Calculated properties

| Compound | System | Functional | Remark | a_iso(¹⁰⁷Ag) [MHz] | Anisotropic ¹⁰⁷Ag hyperfine constant b (A∥ = a + 2b) [MHz] |
|---|---|---|---|---|---|
| rutile (titania) | substitutional silver impurity at the titanium site (Ag_Ti), charge -2, spin 1/2, about C2h symmetry, nucleus: Ag with 6 O at 2.10 to 2.30 Å, part of the defect and with the most spin | HSE06 | transition-metal guests' couplings missed their lab check; the orbital term is left out, and may be large | 86.1 | -33.6 |